When Mn at the [1-100](11-23) STGB in hcp Ru (tilt axis [1-100], boundary plane (11-23)) (0.83 nm² per solute atom) is calculated with r²SCAN (remark: this method missed its lab check), the segregation energy from a substitutional site in bulk Ru (negative if bound) (most stable site) is -0.63 eV.